When the reaction Al(CH3CH(CH2)CH3)2F* → Al(CH3CH(CH2)CH3)F* + CH3CH(CH2)CH3* on Al-terminated D023-ZrAl3(110) is calculated with harmonic transition-state theory on RPBE//rev-vdW-DF2, the log10 k_fwd (s⁻¹) at 200 °C is 12.5, the log10 k_fwd (s⁻¹) at 300 °C is 12.5, the log10 k_fwd (s⁻¹) at 400 °C is 12.5, the log10 of the reverse reaction rate per site in s⁻¹ at unit coverages and 300 °C is 8.6 and the log10 of the probability of reaction per surface impingement from the gas at 300 °C is -3.2.